Simulation summary

At the r²SCAN level, an O atom (bonded to 4 In at 2.13 to 2.24 Å) in amorphous In-Ga oxide (In:Ga = 2:1) (defect-free, quenched sample 1) (remark: such values missed their lab check; a learned potential made the glass) shows a quadrupole coupling C_Q of ¹⁷O of 2.77 MHz and a field-gradient asymmetry η of 0.62.
According to RPBE//rev-vdW-DF2, CH2OH(a) → CHOH(a) + H(a) on the Mo(321) facet has an activation barrier from the adsorbed reactant of 0.98 eV.
According to PBEsol + harmonic transition-state theory on rescaled r2SCAN geometries and vibrations, interstitial H (H_i) diffusion in TiSi2 (Cmcm) (without tunneling correction, parallel to [100] (fastest direction), H2 pressure of 1 bar, dilute-solution approximation, ignoring compound precipitation) (remark: not checked against measurements) has a log10 of the permeability in atoms/(m s) (100 °C) of 3.3, a log10 of the permeability in atoms/(m s) (400 °C) of 10.4 and a log10 of the permeability in atoms/(m s) (800 °C) of 13.8.
At the LAK on r2SCAN geometries level, an O atom (bonded to 4 In; 2.58 Å from the defect) at interstitial H (charge +1; as a hydroxyl; nearest metals In at 2.4 Å, In at 2.7 Å, Zn at 2.8 Å, Ga at 2.8 Å and In at 2.9 Å) in amorphous InGaZnO4 (remark: such values missed their lab check; a learned potential made the glass) shows a quadrupole coupling C_Q of ¹⁷O of -2.05 MHz.